Formula; Symmetry; Theory; Calculated smallest direct gap [eV]; Calculated E_g (with SOC) [eV]
MgP2; No. 96; HSE06; 2.23; 2.14